HSE06 gives substitutional W on an Zn site with added H near the amorphous HfO<sub>2</sub>/amorphous InGaZn<sub>4</sub>O<sub>7</sub> interface (within non-crystalline InGaZn<sub>4</sub>O<sub>7</sub>, 2.7 Å from interface no. 1) (remark: one site in one model; shallow levels aren't counted; includes a wider rearrangement of the stack; its depth differs with its charge) a preferred charge state for a Fermi level at the valence band top of amorphous InGaZn<sub>4</sub>O<sub>7</sub> of 5 e and a stable charge state at the CBM of amorphous InGaZn<sub>4</sub>O<sub>7</sub> of 4 e.